Computed values

DFT-r2SCAN predicts that melt-quenched amorphous Ge–Te–S (15 at.% Ge, 8 at.% Te and 77 at.% S) (remark: a learned potential made the glass) has a zero-frequency dielectric constant of 6.29.
DFT-r2SCAN gives melt-quenched amorphous LaAlZrOx (La:Al:Zr = 56:33:11) (remark: a learned potential made the glass) a zero-frequency dielectric constant of 20.3.
DFT-r2SCAN predicts that melt-quenched amorphous hafnium zirconium silicon oxide (Hf0.56Zr0.28Si0.16O2) (remark: a learned potential made the glass) has a zero-frequency dielectric constant of 17.2.
DFT-r2SCAN predicts that melt-quenched amorphous silicon lanthanum oxide (La/(Si+La) = 0.17) (remark: a learned potential made the glass) has a zero-frequency dielectric constant of 6.24.
DFT-r2SCAN gives melt-quenched amorphous tantalum aluminum oxide (Al/(Ta+Al) = 0.13) (remark: a learned potential made the glass) a zero-frequency dielectric constant of 15.6.
DFT-r2SCAN predicts that melt-quenched amorphous InSnWOx (In:Sn:W = 56:29:15) (remark: a learned potential made the glass) has a zero-frequency dielectric constant of 15.0.
DFT-r2SCAN predicts that melt-quenched amorphous Si0.417B0.583:H (16 at.% H, 2.037 g/cc) (remark: a learned potential made the glass) has a zero-frequency dielectric constant of 13.2.
DFT-r2SCAN gives melt-quenched amorphous SiAlPOx (Si:Al:P = 68:26:6) (remark: a learned potential made the glass) a zero-frequency dielectric constant of 4.29.